DFT results

r2SCAN predicts that AlSnF₅ [P2₁/c] has an average volume per atom of 13.4 A^3/atom.

HSE06 predicts that MnSiN₂ [I4̄2d] (temperature: 300) has a relative contribution of four-phonon processes to the scattering of heat-carrying modes at 300 K, from the Boltzmann transport equation with HSE06 of 3.7 % and a HSE06 BTE mean free path Λ50 at 50% thermal conductivity accumulation at 300 K of 422.4 nm.

r2SCAN predicts that a (0 0 1) slab of BaCu₆Au₂Te₃ [P4mm] has a surface energy per unit area of 0.51 J m-2.

r2SCAN predicts that KZnGaSi₃As₂Se [P3m1] has a magnetic moment of 0.00 μB per atom.

r²SCAN+rVV10 predicts that the (001) surface of Sr14Ge11N6 [Pmmn] (another cut) has a WF of 3.02 eV.

r2SCAN predicts that LaRhAs [I4₁md] has a shear modulus G of 32 GPa and a Young's modulus of 88 GPa.

r2SCAN gives MgGa4Al3 [P4/mmm] an average volume per atom of 17.1 A^3/atom.

r²SCAN+U gives MgVO2 [P4/mmm] a bulk elastic modulus of 177 GPa.

r2SCAN gives Lu2CN [P4/mmm] a charge-current spin polarization Pj (majority spin positive) of 0.00 %, a lowest Drude plasma frequency in any crystal direction of 5.17 eV, a maximum plasma frequency over all directions of 5.96 eV, a ρ × λ of 10.4 10⁻¹⁶ Ω m², a best-axis ρλ product of 8.7 10⁻¹⁶ Ω m² and a resistivity–mean free path product along the least favorable axis of 11.6 10⁻¹⁶ Ω m².

r²SCAN, with independent particles predicts that W₃MoAl₄B₄ [Imm2] has a k_film(365 nm) of 2.28 and a film n at 365 nm of 4.04.

r²SCAN+U gives Ca₂FeOsO₆ [P2₁/c] a mass per unit volume of 6.11 g/cc.

anisotropic Eliashberg theory in r²SCAN gives MoB₂ [R3̄m] (spin-orbit: if heavy) a r2SCAN superconducting critical temperature from the anisotropic Eliashberg equations with any spin–orbit coupling (SOC) correction applied of 7.2 K.

perturbation theory (r²SCAN) gives TiFeRhAl [F4̄3m] (temperature: 300, bands: hse06, carriers: electrons, doping: 19) an ε_inf specified in the AMSET settings of 35.8.

r2SCAN gives Cu6InB6Se6 [P-1] an E_form of -0.18 eV per atom.

PBEsol gives LiSc₄B₄O₂N [P3̄m1] a shear modulus G of 121 GPa and a Young's modulus of 291 GPa.

Experiment gives CuAlO2 (delafossite, R-3m) a thermal conductivity of 3.5 W/(m K) (298 K). r2SCAN predicts that CuAlO₂ [P6₃/mmc] has a BTE-calculated LTC along the a axis at 300 K using r2SCAN of 53.18 W/m-K, a κph(300 K) parallel to b from the Peierls–Boltzmann equation at the r²SCAN level of 53.18 W/m-K, a κph ∥ c (300 K, BTE, r2SCAN) of 86.12 W/m-K, a cutoff MFP giving half of the total lattice thermal conductivity at 300 K by the BTE with the r2SCAN meta-GGA of 98.8 nm, an isotropic average of the lattice thermal conductivity tensor at 300 K without isotopic disorder (phonon Boltzmann equation, r2SCAN meta-GGA) of 65.41 W/m-K and a 4-phonon to total scattering rate ratio for heat-carrying modes (phonon BTE, r2SCAN, 300 K) of 6.0 %.

r2SCAN predicts that Hf₃ZrC₂ [R3̄m] has a charge-current spin polarization Pj (majority spin positive) of 0.00 %, a lowest Drude plasma frequency in any crystal direction of 2.94 eV, a maximum plasma frequency over all directions of 3.76 eV, a ρ × λ of 16.4 10⁻¹⁶ Ω m², a best-axis ρλ product of 14.7 10⁻¹⁶ Ω m² and a resistivity–mean free path product along the least favorable axis of 21.5 10⁻¹⁶ Ω m².

r2SCAN gives Ti₄In₂B₂C [R3̄m] (spin-orbit: if heavy) a line resistivity at 8 nm linewidth and 300 K (square cross-section, r2SCAN with any spin-orbit coupling correction) of 21.7 micro-ohm cm.

the Bethe-Salpeter equation for an X-ray absorption spectrum (on r²SCAN's bands) predicts that (NO)(BF₄) [P2₁2₁2₁] (element: N) has a X-ray absorption cross section at the first maximum of the nitrogen K edge from the Bethe–Salpeter equation of 17.24 Mb.

r2SCAN gives LiPd₃Ge₂O₆ [C2/m] a mass per unit volume of 7.27 g/cc, a formation energy with respect to competing phases of -3 meV atom⁻¹, a cohesive energy of 4.56 eV per atom and a D(EF) of 0.11 per eV per atom.

Meep, on r²SCAN gives Ba₂BiAlTe₃Se₂ [Pnma] (gap: own, wavelength: 248, period: 100, width: 30, height: 150) an extinction ratio of the wire-grid polariser at a wavelength of 248 nm of 37.8 dB and a pass-axis transmittance of the wire grid at 248 nm of 43 %.

r2SCAN predicts that MoCrB₂ [Amm2] has a highest magnetic moment on any atom of 1.49 μB, a net magnetization of 0.00 T, a spin polarization ratio at the Fermi energy (absolute value) of 0.00 % and a min(E_non-FM) − EFM of -65 meV per magnetic atom.

DD-r²SCANH with spin-orbit coupling predicts that Ba₃Ti₃O₆(BO₃)₂ [P6̄2m] has a DD-r²SCANH Eg(min. direct) − Eg(fundamental) of 0.44 eV.

HSE06 gives CsCN3 [P-1] an E_form of -0.15 eV per atom.